At the hybrid DFT (HSE06) level, amorphous indium gallium zinc oxide (In:Ga:Zn = 2:1:1 in atomic ratio) with interstitial oxygen (at a site where it rests at charge 0 as a peroxide ion, with O bonded to In at 2.18 Å, Ga at 2.19 Å, In at 2.24 Å, and O bonded to In at 2.11 Å) (remark: a learned potential made the glass; not checked against measurements, and a related check on crystals missed; one site in one model) shows a (0/2-) thermodynamic transition level above the valence band edge of 1.51 eV. At the ωB97M-V//ωB97X-D3(BJ) level, the gas-phase dissociation Cl2⁻ → Cl⁻ + Cl (parent molecule: chlorine) (remark: not checked against measurements) shows an E_diss at 0 K of 1.36 eV. According to r2SCAN with half a core hole, an O atom (neighbours Zn at 1.93 Å (which has 5 O), Zn at 1.98 Å (4 O), Zn at 2.01 Å (4 O), In at 2.25 Å (6 O)) in non-crystalline In-Zn oxide of metal composition In:Zn = 1:1 (pristine structure from quench run 3, 1 eV line broadening, absolute energy scale set by the measured peak of ZnO) (remark: not checked against measurements; a learned potential made the glass) has an O K-edge absorption intensity at the top of peak 1 of 3 (as a cross section) of 0.97 Mb, a maximum cross-section σ_max of O K-edge absorption peak 2 of 3 of 1.24 Mb and a peak absorption cross section σ_peak at the oxygen K edge (3rd peak out of 3) of 0.48 Mb. At the PBE0-D3(BJ)//ωB97X-D3(BJ) level, the vapor-phase elimination of atomic O from SeO2Cl to give SeOCl (remark: not checked against measurements) shows a dissociation energy at 0 K of 2.39 eV. At the rev-vdW-DF2//r2SCAN+rVV10 level, the reaction [I]* + Hf(NMe2)4 → NMe2* + [I]Hf(NMe2)3 (Hf(NMe2)4 = tetrakis(dimethylamido)hafnium) at a full inhibitor layer of iodoethane (bound by EtI → C2H4* + I* + ½ H2; 2.5 per nm²) on bare ruthenium(0001) (supercell area of 1.57 nm²) (remark: not checked against measurements) shows a reaction energy before product desorption, relative to the separated reactants of 0.53 eV and a net reaction energy with reactants and products at infinite separation of 1.53 eV. According to DFT (r2SCAN), P_{La} in A-type La2O3 has a QTAIM charge of the P atom with the defect in the +2 charge state of 3.87 e and a QTAIM charge of the P atom with the defect in the 0 charge state of 2.30 e. According to r2SCAN+rVV10//rev-vdW-DF2, CH3CH2CH3 adsorbed on Mo(321) (remark: the same calculation in rev-vdW-DF2 missed its lab check on binding energies) has a ΔG of adsorption at 200 °C and a pressure of 10 Pa, harmonic adsorbate model of 0.45 eV, a ΔG of adsorption at 300 °C and a pressure of 10 Pa, harmonic adsorbate model of 0.69 eV and a ΔG of adsorption at 400 °C and a pressure of 10 Pa, harmonic adsorbate model of 0.93 eV. At the transition-state theory on HSE06-D3(BJ)//r2SCAN+rVV10 with a ωB97M-V cluster correction level, the etch step (*O)3SiF + COF2(g) → (*O)2SiF2 + *OCOF (COF2 breaking the Si-O back bond) on SiO2 (amorphous, OH surface density 4.1/nm²) (Si site, starting coordination 1 F (1.58 Å) + 3 O (1.60, 1.61, 1.63 Å), rupture of the 1.63 Å bond, lateral cell area 1.45 nm²) (remark: r2SCAN+rVV10 missed its lab check on barriers; one patch of a glass that a learned potential made; one site of one small amorphous model; the reference surface relaxed to a lower form; the surface is metastable, as it has a lower form) shows a log10 of the rate of passage through the TS in s⁻¹ per free site from the gas-phase reactant at 1 Torr and 25 °C of -27.5, a log10 of the rate of passage through the TS in s⁻¹ per free site from the gas-phase reactant at 1 Torr and 250 °C of -15.5, a log10 of the rate of passage through the TS in s⁻¹ per free site from the gas-phase reactant at 1 Torr and 600 °C of -8.9, a log10 of the forward rate constant (s⁻¹) at 25 °C, starting from the adsorbed reactant of -23.1, a log10 of the forward rate constant (s⁻¹) at 250 °C, starting from the adsorbed reactant of -8.5 and a log10 of the forward rate constant (s⁻¹) at 600 °C, starting from the adsorbed reactant of -0.8.